DFT results

At the MACE-MPA-0 (machine-learned potential) level, AlIr<sub>2</sub>Sr<sub>2</sub>Si (P4mm) (-4.5% biaxial strain in the (001) plane, other dimensions held) shows a strain energy of 51.76 meV/atom and an average in-plane stress (tensile positive) of -8.344 GPa. According to HSE06+D3, SbSeBr (antimony selenobromide) (P2<sub>1</sub>/m) has a wavenumber of the lowest-lying optical phonon at the Brillouin zone centre (negative if imaginary) of 25.38 cm^-1.